Simulation summary

Within DFT-HSE06, Cd₂Sn₂As₂BiSb (C2) is found to have an alloy formation enthalpy from the I212121 parent compounds CdSnAsSb and CdSnAsBi of 0.653 meV per atom.